Calculations on an In atom (with a share of the trapped electrons; neighbours O at 2.11, 2.17, 2.20, 2.27 and 2.34 Å; nearest metal In at 2.87 Å; 2.09 Å from the defect) at an O vacancy (charge 0; the missing O was bonded to 3 In; nearest metals In at 1.7 Å, In at 2.1 Å, In at 3.4 Å, In at 3.6 Å and In at 3.8 Å) in amorphous InZnO_x (In/Zn = 2/1) with r2SCAN (remark: a learned potential made the glass; it may ionize in a larger cell) yield an additional s electron count in the atom's sphere compared with its defect-free value of 0.07.
Calculations on an In atom (with a share of the trapped electrons; neighbours O at 2.11, 2.21 and 2.22 Å; nearest metal Zn at 2.61 Å; 2.76 Å from the defect) at interstitial H (charge -1; as a hydroxyl; nearest metals In at 2.5 Å, In at 2.6 Å, In at 2.8 Å, In at 2.9 Å and In at 3.3 Å) in amorphous InZnO_x (In/Zn = 1/2) with r2SCAN (remark: a learned potential made the glass; metals trap two of the electrons, and in HSE06 such forms are almost never as stable as charge +1; includes a lasting rearrangement of the glass) yield an additional s electron count in the atom's sphere compared with its defect-free value of 0.23.
Calculations on an In atom (with a share of the trapped electrons; neighbours O at 2.17, 2.22 and 2.23 Å; nearest metal Zn at 2.58 Å; 1.42 Å from the defect) at an O vacancy with one H 2.7 Å away (charge -1; as H on metal; the missing O was bonded to 1 In and 3 Zn; the metals nearest to the vacant site are In at 1.4 Å, Zn at 2.2 Å, Zn at 2.4 Å, Zn at 3.0 Å and In at 3.2 Å) in amorphous-phase InGaZnO4 with r2SCAN (remark: a learned potential made the glass; metals trap two of the electrons, and in HSE06 such forms are almost never as stable as charge +1; includes a lasting rearrangement of the glass) yield an additional s electron count in the atom's sphere compared with its defect-free value of 0.23.
Calculations on a Zn atom (with a share of the trapped electrons; neighbours O at 1.96, 1.99 and 2.04 Å; nearest metal Zn at 2.48 Å; 2.11 Å from the defect) at an O vacancy with one H 3.8 Å away (charge -1; as H on metal; the missing O was bonded to 1 In, 1 Ga and 2 Zn; the metals nearest to the vacant site are Zn at 1.6 Å, In at 1.6 Å, Zn at 2.1 Å, Zn at 2.4 Å and Ga at 2.9 Å) in amorphous multicomponent oxide with In, Ga and Zn cations in a mole ratio of 1:1:4 with r2SCAN (remark: a learned potential made the glass; it may ionize in a larger cell; metals trap two of the electrons, and in HSE06 such forms are almost never as stable as charge +1) yield an additional s electron count in the atom's sphere compared with its defect-free value of 0.07.
With r2SCAN, we obtain for a Ga atom (with a share of the trapped electrons; neighbours O at 1.90, 1.96 and 2.08 Å; nearest metal In at 2.66 Å; 1.69 Å from the defect) at an O vacancy holding one H (charge -1; as H on metal; the missing O was bonded to 1 In and 2 Ga; nearest metals Ga at 1.7 Å, In at 1.9 Å, Ga at 2.1 Å, Ga at 3.1 Å and Ga at 3.6 Å) in amorphous InGaO_x (In/Ga = 1/5) (remark: a learned potential made the glass; metals trap two of the electrons, and in HSE06 such forms are almost never as stable as charge +1) an additional s electron count in the atom's sphere compared with its defect-free value of 0.21.
With r2SCAN, we obtain for a Zn atom (with a share of the trapped electrons; neighbours O at 1.99, 2.02 and 2.03 Å; nearest metal Zn at 2.61 Å; 1.51 Å from the defect) at an O vacancy (charge 0; the missing O was bonded to 4 Zn; nearest metals Zn at 1.5 Å, Zn at 1.6 Å, Zn at 1.9 Å, Zn at 2.2 Å and Zn at 3.1 Å) in amorphous GaZnO_x (Ga/Zn = 1/2) (remark: a learned potential made the glass) an additional s electron count in the atom's sphere compared with its defect-free value of 0.05.
Calculations on an In atom (with a share of the trapped electrons; neighbours O at 2.19, 2.20, 2.40 and 2.43 Å; nearest metal Zn at 2.85 Å; 1.94 Å from the defect) at an O vacancy (charge 0; the missing O was bonded to 1 In and 3 Zn; nearest metals Zn at 1.5 Å, In at 1.9 Å, Zn at 2.3 Å, Zn at 2.5 Å and Zn at 3.7 Å) in amorphous multicomponent oxide with In, Ga and Zn cations in a mole ratio of 2:1:2 with r2SCAN (remark: a learned potential made the glass) yield an additional s electron count in the atom's sphere compared with its defect-free value of 0.18.
Calculations on an In atom (with a share of the trapped electrons; neighbours O at 2.16, 2.24, 2.28, 2.31 and 2.34 Å; nearest metal In at 3.15 Å; 1.87 Å from the defect) at an O vacancy (charge 0; the missing O was bonded to 4 In; nearest metals In at 1.8 Å, In at 1.9 Å, In at 1.9 Å, In at 3.6 Å and In at 3.7 Å) in amorphous multicomponent oxide with In, Ga and Zn cations in a mole ratio of 5:1:3 with r2SCAN (remark: a learned potential made the glass) yield an additional s electron count in the atom's sphere compared with its defect-free value of 0.06.
Calculations on a Ga atom (with a share of the trapped electrons; neighbours O at 1.84, 1.87 and 1.90 Å; nearest metal In at 2.65 Å; 1.56 Å from the defect) at an O vacancy with one H 2.6 Å away (charge -1; as H on metal; the missing O was bonded to 1 In, 1 Ga and 2 Zn; the metals nearest to the vacant site are Ga at 1.6 Å, In at 1.7 Å, Zn at 2.2 Å, Zn at 2.3 Å and Zn at 3.6 Å) in amorphous multicomponent oxide with In, Ga and Zn cations in a mole ratio of 2:1:1 with r2SCAN (remark: a learned potential made the glass; metals trap two of the electrons, and in HSE06 such forms are almost never as stable as charge +1) yield an additional s electron count in the atom's sphere compared with its defect-free value of 0.07.
With r2SCAN, we obtain for a Ga atom (with a share of the trapped electrons; neighbours O at 1.91, 1.93 and 1.94 Å; nearest metal Zn at 2.37 Å; 4.08 Å from the defect) at an O vacancy holding one H (charge -1; as H on metal; the missing O was bonded to 2 Ga and 2 Zn; nearest metals Ga at 1.6 Å, Ga at 2.1 Å, Zn at 2.4 Å, Zn at 3.3 Å and Zn at 3.4 Å) in amorphous Ga-Zn oxide (Ga:Zn = 2:1) (remark: a learned potential made the glass; metals trap two of the electrons; includes a lasting rearrangement of the glass) an additional s electron count in the atom's sphere compared with its defect-free value of 0.13.
Calculations on a Ga atom (with a share of the trapped electrons; neighbours O at 1.83, 1.90 and 1.95 Å; nearest metal Ga at 2.43 Å; 3.82 Å from the defect) at interstitial H (charge -1; as a hydroxyl; nearest metals Ga at 2.4 Å, Ga at 2.5 Å, Ga at 2.8 Å, Ga at 3.0 Å and Ga at 3.2 Å) in amorphous GaZnO_x (Ga/Zn = 5/1) with r2SCAN (remark: a learned potential made the glass; metals trap two of the electrons; includes a lasting rearrangement of the glass) yield an additional s electron count in the atom's sphere compared with its defect-free value of 0.10.
Calculations on a Ga atom (with a share of the trapped electrons; neighbours O at 1.88, 1.90 and 2.02 Å; nearest metal Ga at 2.44 Å; 1.7 Å from the defect) at an O vacancy (charge 0; the missing O was bonded to 2 Ga and 1 Zn; nearest metals Ga at 1.6 Å, Ga at 1.7 Å, Zn at 2.7 Å, Ga at 3.4 Å and Zn at 3.5 Å) in amorphous In-Ga-Zn oxide (In:Ga:Zn = 2:3:1) with r2SCAN (remark: a learned potential made the glass) yield an additional s electron count in the atom's sphere compared with its defect-free value of 0.09.